Computed values

crystal	symmetry	system	functional	remark	result
NaLuPo2	R-3m	+2.4% uniaxial strain along [11-20], other dimensions held	r2SCAN	without LO-TO splitting	maximum zone-center phonon frequency (no LO-TO splitting) 143 cm⁻¹
SrHN	I4mm	-	RPA@r²SCAN	-	formation energy per atom -0.73 eV/atom
In2AlAsSb2	I-4m2	+1.5% biaxial strain in the (001) plane	PET-OMat-S (machine-learned potential)	-	strain-induced change in total energy 2.782 meV/atom; half-trace of the in-plane stress tensor (compression negative) 0.925 GPa
HfV2S2Se3Te	Cm	-	r²SCAN+D3(BJ)	-	volumetric mass density 6.036 g/cc; average nearest-neighbor distance 2.481 angstrom; lattice constant a 17.91 angstrom; b lattice parameter 3.433 angstrom; c lattice constant 6.648 angstrom; ∠(a, c) of the conventional cell 107.4 degrees
ScNbCo4 intermetallic	F-43m	biaxially strained by +2% in the (110) plane, cell otherwise fixed	r2SCAN	without LO-TO splitting	maximum zone-center phonon frequency (no LO-TO splitting) 312 cm⁻¹
Sr2MgTeO6	C2/m	-	PBEsol	-	formation energy per atom -2.39 eV/atom
titanium selenide (Ti2Se3)	R-3c	-	OFR2	-	V/N 20.1 Å³ per atom
Rh5Ni intermetallic	P4/mmm	-	AM05	-	V/N 12.9 Å³ per atom